Formula	Symmetry	Theory	Result
Ga₂SiSe	I-42d, no. 122	r2SCAN	conduction-band polaron mass 0.26 m_e; hole polaron effective mass 0.45 m_e
Sn₂TiBa₃O₉	P-3m1, no. 164	r2SCAN	conduction-band polaron mass 0.98 m_e
Sr3WN4	Pmn21	r2SCAN	conduction-band polaron mass 1.8 m_e
InBi₃O₆	R-3, no. 148	r2SCAN	conduction-band polaron mass 2.0 m_e
TbKGeS₄	P2₁, no. 4	r²SCAN+rVV10 and r²SCAN	conduction-band polaron mass 3.2 m_e; hole polaron effective mass 2.0 m_e
SrLiB₃S₆	Cc, no. 9	r2SCAN	conduction-band polaron mass 6.4 m_e
HfOSe	P213	r2SCAN	conduction-band polaron mass 1.3 m_e
NbYCa₂O₆	P2₁/c, no. 14	r2SCAN	conduction-band polaron mass 2.5 m_e
orthorhombic scandium molybdate	-	r2SCAN	conduction-band polaron mass 5.4 m_e
Pd₂OF₂	I4₁/amd, no. 141	r2SCAN	conduction-band polaron mass 4.5 m_e
YInS3	Ama2	r²SCAN+rVV10 and r²SCAN	conduction-band polaron mass 0.96 m_e
ScSrSi₄N₇	P6₃mc, no. 186	r2SCAN	conduction-band polaron mass 1.8 m_e; hole polaron effective mass 5.0 m_e